Computed values

Calculations on Sc4Te4Se (#12) with r2SCAN+rVV10 yield a nearest-neighbour bond length d(Sc–Se) of 2.74 Å and a nearest-neighbour bond length d(Sc–Te) of 2.86 Å.
Calculations on FeB4O7 (#11) with r2SCAN+U yield a nearest-neighbour bond length d(B–O) of 1.43 Å and a nearest-neighbour bond length d(Fe–O) of 2.07 Å.
Calculations on ordered CdTe0.75S0.25 (#25) with r2SCAN+rVV10 yield a nearest-neighbour bond length d(Cd–S) of 2.56 Å and a nearest-neighbour bond length d(Cd–Te) of 2.79 Å.
With r²SCAN, we obtain for cubic zirconium(IV) nitride a nearest-neighbour bond length d(Zr–N) of 2.22 Å.
With r²SCAN, we obtain for MoAl3 (C2/m) a nearest-neighbour bond length d(Mo–Al) of 2.56 Å and a minimum Al–Al interatomic distance of 2.64 Å.
With r²SCAN, we obtain for ordered Sc2Se0.5S2.5 (#12) a nearest-neighbour bond length d(Sc–S) of 2.46 Å and a nearest-neighbour bond length d(Sc–Se) of 2.77 Å.
Calculations on MgNi2O3(O2) (#63) with r2SCAN+U yield a minimum O–O interatomic distance of 1.33 Å, a nearest-neighbour bond length d(Ni–O) of 1.90 Å and a nearest-neighbour bond length d(Mg–O) of 1.96 Å.
With r2SCAN+rVV10, we obtain for Ba2MnTe3 (#62) a nearest-neighbour bond length d(Mn–Te) of 2.71 Å and a nearest-neighbour bond length d(Ba–Te) of 3.43 Å.